{"compound": "GaN (gallium nitride)", "space_group": "P63mc, no. 186", "system": "ordered alloy with Sc substituting for 1 of 6 Ga atoms, WZ structure, P31m Ga5ScN6 cell, charge state q = 0, (10-10)[-12-10] shear loading, other σ_ij = 0", "method": "r²SCAN", "remark": "not checked against measurements; earlier instabilities weren't tested", "ideal shear strength (first peak of the true stress) [GPa]": 14.7, "engineering shear strain at the peak stress [%]": 26.3, "change in the ideal shear strength from the pure host's [%]": -28.9}